First-principles data

non-crystalline Ta₂₀.₆Bi₄.₄La₃.₈Zr₂.₅O₆₈.₈ | r²SCAN with HSE06's shift (remark: a learned potential made the glass) | theoretical Tauc gap: 4.453 eV | optical constant n at 633 nm: 2.154
amorphous Sn55Ga25Si20 oxide | r²SCAN with HSE06's shift (remark: a learned potential made the glass) | theoretical Tauc gap: 2.867 eV | optical constant n at 633 nm: 1.919
non-crystalline Ta₁₇.₇Ti₉.₃Al₂.₅La₁.₆O₆₈.₉ | r²SCAN with HSE06's shift (remark: a learned potential made the glass) | theoretical Tauc gap: 4.323 eV | optical constant n at 633 nm: 2.150
non-crystalline germanium-silicon-selenium-sulfur (27 at.% Ge, 31 at.% Si, 20 at.% Se and 22 at.% S) | r²SCAN with HSE06's shift (remark: a learned potential made the glass; this method failed a lab check: Tauc gap, between like materials) | theoretical Tauc gap: 1.318 eV
non-crystalline arsenic-tellurium-selenium (45 at.% As, 32 at.% Te and 23 at.% Se) | r²SCAN with HSE06's shift (remark: a learned potential made the glass; this method failed a lab check: Tauc gap, between like materials) | theoretical Tauc gap: 0.945 eV
non-crystalline Ta₂₀.₆Zr₇.₅Hf₁.₈O₇₀.₁ | r²SCAN with HSE06's shift (remark: a learned potential made the glass) | theoretical Tauc gap: 4.686 eV | optical constant n at 633 nm: 2.143
non-crystalline Hf₂₄.₆Y₆.₁Mg₅.₄O₆₃.₈ | r²SCAN with HSE06's shift (remark: a learned potential made the glass) | theoretical Tauc gap: 5.513 eV | optical constant n at 633 nm: 2.034
non-crystalline Si₁₈.₉Al₉.₈Ge₆.₃O₆₅ | r²SCAN with HSE06's shift (remark: a learned potential made the glass) | theoretical Tauc gap: 5.444 eV | optical constant n at 633 nm: 1.545
non-crystalline germanium-selenium-sulfur (30 at.% Ge, 53 at.% Se and 17 at.% S) | r²SCAN with HSE06's shift (remark: a learned potential made the glass; this method failed a lab check: Tauc gap, between like materials) | theoretical Tauc gap: 1.735 eV
non-crystalline Hf₂₁.₆Zr₈.₇Sr₄.₅O₆₅.₂ | r²SCAN with HSE06's shift (remark: a learned potential made the glass) | theoretical Tauc gap: 5.408 eV | optical constant n at 633 nm: 2.053
non-crystalline Zr₂₅.₅Al₆.₁Ta₂.₄O₆₆ | r²SCAN with HSE06's shift (remark: a learned potential made the glass) | theoretical Tauc gap: 5.054 eV | optical constant n at 633 nm: 2.141
non-crystalline germanium-antimony-tellurium-selenium (12 at.% Ge, 21 at.% Sb, 17 at.% Te and 50 at.% Se) | r²SCAN with HSE06's shift (remark: a learned potential made the glass; this method failed a lab check: Tauc gap, between like materials) | theoretical Tauc gap: 1.182 eV
non-crystalline Si₂₂Al₁₈O₃₇.₈N₂₂.₂ | r²SCAN with HSE06's shift (remark: a learned potential made the glass) | theoretical Tauc gap: 5.397 eV | optical constant n at 633 nm: 1.771
non-crystalline (Hf₀.₆₇Si₀.₂₆Zr₀.₀₇)O₂ | r²SCAN with HSE06's shift (remark: a learned potential made the glass) | theoretical Tauc gap: 5.775 eV | optical constant n at 633 nm: 1.935
amorphous Si44Te56 | r²SCAN with HSE06's shift (remark: a learned potential made the glass; this method failed a lab check: Tauc gap, between like materials) | theoretical Tauc gap: 1.214 eV
non-crystalline La₁₃.₉Ti₁₃.₂Si₈.₆O₆₄.₃ | r²SCAN with HSE06's shift (remark: a learned potential made the glass) | theoretical Tauc gap: 4.555 eV | optical constant n at 633 nm: 2.025